- GeO2(100) surface in Pnma, #62, 9.7 Å film: r2SCAN electron affinity χ 4.07 eV
- Ge6Se8Sn in R-3, #148, free-standing 2D crystal, 1 layer: HSE06 electron affinity χ 4.51 eV
- Li2O3Si(110) surface in Cmc2_1, #36, 4.7 Å film: PBE0@PBE electron affinity χ 1.13 eV
- ordered Cd0.25Hg0.75Te(11-20) surface in R3m, #160, 6.9 Å film: PBEsol electron affinity χ 4.06 eV
- CY2(001) surface in Fd-3m, #227, 5.1 Å film: HSE06 (remark: doubtful) electron affinity χ 2.70 eV
- Br3CsPd(110) surface in C2/c, #15, 19.0 Å film: PBEsol electron affinity χ 4.17 eV
- Cl6LiTiTl2(10-10) surface in R-3, #148, 4.0 Å film: HSE06 electron affinity χ 3.03 eV
- CCs(010) surface in Pnma, #62, 7.4 Å film: r2SCAN (remark: doubtful: the cells may differ in a second way, such as a distortion that only some of them made, so their differences needn't come from the stated change) electron affinity χ 0.49 eV
- CdMgSe3Zn(010) surface in Imm2, #44, 8.3 Å film: HSE06 electron affinity χ 3.67 eV
- ordered Sr0.5Ca0.5Te2(100) surface in P4/nbm, #125, 10.3 Å film: PBEsol electron affinity χ 3.85 eV
- Al2AsIn2Sb3(11-20) surface in P3m1, #156, 6.6 Å film: LDA electron affinity χ 4.43 eV
- CuF3Na(100) surface in Pnma, #62, 11.1 Å film: r2SCAN electron affinity χ 5.69 eV
- O4SeSr(001) surface in I4_1/a, #88, 12.1 Å film: HSE03 electron affinity χ 2.81 eV
- Pb3SeTe2(110) surface in P4/nmm, #129, 9.6 Å film: r2SCAN electron affinity χ 3.65 eV
- InCrS3, Cl substituting for S (next to 1 Cr and 2 In) in a sheet, 1 in 12: HSEsol electron affinity χ 4.68 eV
- Br6Li2U(110) surface in C2/m, #12, 11.4 Å film: r2SCAN+SOC electron affinity χ 5.12 eV
- HNbS2, Te_S defect in a sheet, 1 in 18: r2SCAN (remark: doubtful) electron affinity χ 4.39 eV
- O3PtSr(11-20) surface in R-3, #148, 11.1 Å film: PBEsol electron affinity χ 4.03 eV
- BiF3(001) surface in Cmcm, #63, 10.9 Å film: r2SCAN electron affinity χ 3.33 eV
- BaBiHgRb(110) surface in F-43m, #216, 8.9 Å film: r2SCAN electron affinity χ 2.35 eV
- Ga5N2P3(100) surface in Imm2, #44, 5.4 Å film: PBEsol electron affinity χ 4.59 eV
- AlAsGaSb(11-20) surface in R3m, #160, 8.4 Å film: PBEsol electron affinity χ 4.16 eV
- Se3TaTl(001) surface in Pnma, #62, 14.7 Å film: HISS electron affinity χ 4.59 eV
- Mg2Pb2Se3Te(010) surface in P1, #1, 10.4 Å film: LDA (remark: doubtful: the cell's symmetry or starting geometry may have kept it from a lower structure) electron affinity χ 4.06 eV